DFT results

Compound & Space group & Method & Remark & Result \\
\hline
tetragonal V$_{5}$Mn$_{4}$Fe & P4/mmm & r²SCAN & - & absorption cross section per particle volume (C$_{abs}$/V) for a small sphere immersed in water, 400 to 700 nm 10 μm²/μm³; absorption cross section per particle volume (C$_{abs}$/V) for a small sphere immersed in water, 700 to 1350 nm 6.0 μm²/μm³ \\
cubic MnPdZnGa & F$\bar{4}$3m & r²SCAN & - & reflectance trough wavelength 520 nm; reflectivity at the dip wavelength 35 % \\
triclinic CuTa$_{2}$O$_{6}$ (copper(II) tantalate) & P$\bar{1}$ & r²SCAN & - & minimum Ta–O interatomic distance 1.80 Å; minimum Cu–O interatomic distance 1.94 Å \\
trigonal PdTiTeO$_{6}$ & P$\bar{3}$1c & HSE06 & - & theoretical energy band gap 3.10 eV \\
tetragonal NiAu$_{2}$Zn & P4mm & r²SCAN & - & Ni 3d orbital occupancy per atom 9.0; E$_{F}$-referenced center of mass of the occupied Ni 3d partial DOS -1.38 eV; Au 5d orbital occupancy per atom 9.8; E$_{F}$-referenced center of mass of the occupied Au 5d partial DOS -4.65 eV; Zn 3d orbital occupancy per atom 10; E$_{F}$-referenced center of mass of the occupied Zn 3d partial DOS -7.57 eV \\
triclinic Sr$_{8}$Al$_{3}$ & P$\bar{1}$ & r²SCAN & - & average Bader volume of Sr 27.4 Å^3; average Bader volume of Al 71.7 Å^3 \\
monoclinic K$_{2}$ReBr$_{4}$F$_{2}$ & C2/m & r²SCAN+rVV10 & - & K 3p orbital occupancy per atom 6.0; band center ε_3p − E$_{VBM}$ of occupied K states -12.98 eV; Re 5d orbital occupancy per atom 4.9; band center ε_5d − E$_{VBM}$ of occupied Re states -3.12 eV; Br 4p orbital occupancy per atom 5.4; band center ε_4p − E$_{VBM}$ of occupied Br states -2.64 eV \\
BaSn2 & P-3m1 & r²SCAN & metallic, and in good metals electrons carry most of the heat & bulk/shear modulus ratio 1.67; v$_{l}$ 3.39 km s⁻¹; shear wave velocity 1.96 km s⁻¹; Debye-averaged speed of sound 2.17 km s⁻¹; Debye temperature (Θ$_{D}$) 196 K; lower limit of lattice thermal conductivity 0.37 W/m-K \\
orthorhombic Sc$_{3}$RhGa$_{2}$AlGe$_{2}$ & Amm2 & r²SCAN & - & intensity reflection coefficient at 450 nm 54 %; intensity reflection coefficient at 550 nm 48 %; intensity reflection coefficient at 633 nm 49 %; intensity reflection coefficient at 650 nm 50 % \\
tetragonal Rh$_{2}$HfGa & I4/mmm & r²SCAN & - & density of states at the Fermi level 0.24 per eV per atom \\
CuMgInF6 & P42nm & r²SCAN & - & interband ε$_{2}$ at 3 eV 0.01; interband ε$_{2}$ at 5 eV 0.08 \\
cubic Gd$_{2}$(CO$_{3}$)$_{3}$ & I2$_{1}$3 & r²SCAN & - & minimum C–O interatomic distance 1.28 Å; minimum Gd–O interatomic distance 2.39 Å \\
monoclinic Li$_{4}$MgReO$_{6}$ & C2 & HSE06 & - & theoretical min. direct gap 1.75 eV \\
Ba2PtTiO6 & Fm-3m & r²SCAN & - & average Bader volume of Ba 20.3 Å^3; average Bader volume of Pt 12.0 Å^3; average Bader volume of Ti 7.0 Å^3; average Bader volume of O 11.5 Å^3 \\
orthorhombic V$_{3}$O$_{5}$F & Pmn2$_{1}$ & r²SCAN+U & - & volume magnetization μ$_{0M}$ 0.51 T \\
rhombohedral Ba$_{2}$PtSe & R$\bar{3}$m & r²SCAN+rVV10 & - & electron density-of-states effective mass 0.81 mₑ; conduction-band effective DOS at 300 K 1.8e+19 per cm³; energy separation between the two lowest conduction bands 1.08 eV; valence-band hole effective mass 0.64 mₑ; density-of-states mass m$_{d}$* for holes 0.70 mₑ; valence-band effective DOS at 300 K 1.5e+19 per cm³ \\
monoclinic SrAsSe$_{3}$ & P2$_{1}$/c & HSE06 & - & theoretical min. direct gap 2.50 eV; theoretical band gap in the presence of spin-orbit coupling 2.36 eV \\
cubic K$_{2}$Zn$_{2}$(SO$_{4}$)$_{3}$ & P2$_{1}$3 & r²SCAN & - & bulk modulus B$_{0}$ 62 GPa \\
tetragonal CaAl$_{2}$Cl$_{8}$ & I4$_{1}$/acd & r²SCAN+rVV10 & - & bulk/shear modulus ratio 5.24; v$_{l}$ 3.10 km s⁻¹; shear wave velocity 1.21 km s⁻¹; Debye-averaged speed of sound 1.37 km s⁻¹; Debye temperature (Θ$_{D}$) 134 K; lower limit of lattice thermal conductivity 0.33 W/m-K \\
triclinic C$_{13}$H$_{13}$NO$_{3}$S & P$\bar{1}$ & r²SCAN+rVV10 & - & minimum H–N interatomic distance 1.03 Å; minimum C–H interatomic distance 1.08 Å; minimum C–O interatomic distance 1.37 Å; distance between nearest carbon atoms 1.39 Å; minimum O–S interatomic distance 1.44 Å \\
hexagonal Ca$_{3}$NiGa$_{3}$Ge$_{2}$ & P$\bar{6}$2m & r²SCAN & - & Ge 4s orbital occupancy per atom 1.5; E$_{F}$-referenced center of mass of the occupied Ge 4s partial DOS -8.11 eV; Ge 4p orbital occupancy per atom 3.5; E$_{F}$-referenced center of mass of the occupied Ge 4p partial DOS -1.98 eV \\
ZrTiNb4 & P2/m & r²SCAN & - & Ti NQCC (absolute value) 10.6 MHz; highest Ti NQR frequency 2.15 MHz \\
Ag6ZnSb & P-1 & r²SCAN & - & Sb NQCC (absolute value) 113 MHz; highest Sb NQR frequency 33.4 MHz \\
monoclinic CaC$_{2}$O$_{4}$ (calcium oxalate) & C2/m & r²SCAN & - & bulk modulus B$_{0}$ 49 GPa \\
Zr4ZnO2 & Cmcm & r²SCAN & - & intensity reflection coefficient at 450 nm 51 %; intensity reflection coefficient at 550 nm 52 %; intensity reflection coefficient at 633 nm 53 %; intensity reflection coefficient at 650 nm 53 % \\
monoclinic La$_{2}$NiAgZn & P2$_{1}$/m & r²SCAN & - & average Bader volume of La 25.0 Å^3; average Bader volume of Ni 19.3 Å^3; average Bader volume of Ag 29.3 Å^3; average Bader volume of Zn 19.2 Å^3 \\
monoclinic NaMg$_{2}$MnBr$_{8}$ & P2/m & HSE06 & - & theoretical energy band gap 1.10 eV \\
cubic RbSrCoH$_{6}$ & F$\bar{4}$3m & r²SCAN & - & average Bader volume of Rb 23.3 Å^3; average Bader volume of Sr 20.4 Å^3; average Bader volume of Co 11.1 Å^3; average Bader volume of H 10.0 Å^3 \\
cubic U$_{3}$Cu$_{3}$Sn$_{4}$ & I$\bar{4}$3d & r²SCAN & - & average Bader volume of U 22.8 Å^3; average Bader volume of Cu 16.3 Å^3; average Bader volume of Sn 26.2 Å^3 \\
Y3Fe2Al4 & P-1 & r²SCAN & - & average Bader volume of Y 16.5 Å^3; average Bader volume of Fe 21.0 Å^3; average Bader volume of Al 20.3 Å^3 \\
orthorhombic NiRhZn$_{6}$ & Fmmm & r²SCAN & - & Ni 3d orbital occupancy per atom 9.1; E$_{F}$-referenced center of mass of the occupied Ni 3d partial DOS -1.66 eV; Rh 4d orbital occupancy per atom 8.9; E$_{F}$-referenced center of mass of the occupied Rh 4d partial DOS -2.45 eV; Zn 3d orbital occupancy per atom 10; E$_{F}$-referenced center of mass of the occupied Zn 3d partial DOS -7.76 eV \\
tetragonal Sn$_{3}$Te & P4/mmm & r²SCAN+rVV10 & - & stiffness matrix element C$_{11}$ 90.9 GPa; stiffness matrix element C$_{12}$ 61.9 GPa; stiffness matrix element C$_{13}$ 5.1 GPa; stiffness matrix element C$_{33}$ 140 GPa; stiffness matrix element C$_{44}$ 16.6 GPa; stiffness matrix element C$_{66}$ 64.1 GPa \\